Computed values

PET-OMat-S (machine-learned potential) predicts that MnNiZr8 (C2/m) (+0.75% uniaxial strain along [010]) has an energy relative to the unstrained cell of 0.356 meV/atom and a uniaxial stress, positive in tension of 0.749 GPa.
MEAM (force field) predicts that Al4CoNi3 (Pmmm) (-1% biaxial strain in the (100) plane) has an energy relative to the unstrained cell of 1.482 meV/atom and a mean in-plane stress, positive in tension of -1.949 GPa.
DFT (PBEsol) predicts that MoPd8 (I4/mmm) (-1.5% biaxial strain in the (001) plane) has an energy relative to the unstrained cell of 4.808 meV/atom and a mean in-plane stress, positive in tension of -3.732 GPa.
EAM (force field) gives Cu3Mo13 (Amm2) (+0.75% shear strain between [100] and [001]) an energy relative to the unstrained cell of 0.271 meV/atom and a shear stress of 0.758 GPa.